DFT results

| compound | symmetry | system | method | remark | result |
|---|---|---|---|---|---|
| Ni₃CdAl₂ | P4/mmm | - | hybrid DFT (HSE06) | - | density of states within about 0.2 eV of the Fermi energy 0.297 states/eV per atom |
| WNb₄ | C2/m | lattice parameters set to WMo₄ values | DFT (r2SCAN) | - | density of states within about 0.2 eV of the Fermi energy 0.985 states/eV per atom |
| CoPd₅ | Cmmm | under 7.5 GPa | LDA (VWN) | - | density of states within about 0.2 eV of the Fermi energy 1.465 states/eV per atom; spin polarization near EF -50.90 %; maximum site-projected spin moment 2.101 μ_B |
| Cr₃Ni₅ | Cmmm | - | revTPSS | doubtful | density of states within about 0.2 eV of the Fermi energy 1.275 states/eV per atom; spin polarization near EF 31.59 %; maximum site-projected spin moment 2.025 μ_B |
| In5PSb4 | Cmmm | at 2 GPa | DFT (PBEsol) | - | density of states within about 0.2 eV of the Fermi energy 0.470 states/eV per atom |
| La₂MnPd₃P₄ | P4̄m2 | - | DFT (PBEsol) | not the ground state | density of states within about 0.2 eV of the Fermi energy 0.486 states/eV per atom; spin polarization near EF -33.92 %; Hill-averaged shear modulus GH 53.51 GPa; VRH Young's modulus 140.3 GPa; C11 188.0 GPa; C12 87.84 GPa |
| InBi | P4/nmm | biaxial ε∥ = -3.6%, (100) plane | hybrid DFT (HSE06) | - | density of states within about 0.2 eV of the Fermi energy 0.170 states/eV per atom |
| MgAuP | P63/mmc | - | hybrid DFT (HSE06) | - | density of states within about 0.2 eV of the Fermi energy 0.085 states/eV per atom |
| IrCoCu₂Al₆ | P3m1 | +6.75% [0001]/[11̄00] shear strain | DFT (r2SCAN) | - | density of states within about 0.2 eV of the Fermi energy 0.235 states/eV per atom; E(ε) − E(0) 18.25 meV atom⁻¹; stress in shear 5.746 GPa |
| LuNi₄Ga₂Al | R3̄m | biaxial ε∥ = +1%, (101̄0) plane | DFT (r2SCAN) | - | density of states within about 0.2 eV of the Fermi energy 0.443 states/eV per atom; E(ε) − E(0) 1.572 meV atom⁻¹; average of the two in-plane principal stresses (tension taken as positive) 1.874 GPa |
| In2GaP2As | Immm | at 20 GPa | TASK | - | density of states within about 0.2 eV of the Fermi energy 0.372 states/eV per atom |
| Y₅Cu₄Ga | P4/mmm | under 2 GPa | DFT (r2SCAN) | - | density of states within about 0.2 eV of the Fermi energy 0.559 states/eV per atom |
| φ-AgIn2 | I4/mcm | - | hybrid DFT (HSE06) | - | density of states within about 0.2 eV of the Fermi energy 0.326 states/eV per atom |
| LaNiBi₂ | P4/nmm | lattice parameters set to LaNiSb₂ values | DFT (r2SCAN) | - | density of states within about 0.2 eV of the Fermi energy 0.638 states/eV per atom |
| LaBi | P4/mmm | under 1.5 GPa | DFT (r2SCAN) | - | density of states within about 0.2 eV of the Fermi energy 0.389 states/eV per atom |
| RuPt2Ni2Al5 | P4mm | - | DFT (r2SCAN) | - | density of states within about 0.2 eV of the Fermi energy 0.357 states/eV per atom |